* NbO(PO4) (Pna21): DFT (r2SCAN) mass density 3.33 g/cm³